Calculated properties

## wurtzite GaN (P6_3mc), As_N-Fe_Ga associate, charge -1, spin 2, about C1 symmetry, nucleus: Ga with 4 N at 1.94 to 1.95 Å, 4.64 Å from the atom with the most spin
DFT-HSE06 results
remark: the isotropic part lacks core polarization
A_iso(⁶⁹Ga): 15.4 MHz
dipolar hyperfine coupling T(⁶⁹Ga) (A∥ = A_iso + 2T): 0.99 MHz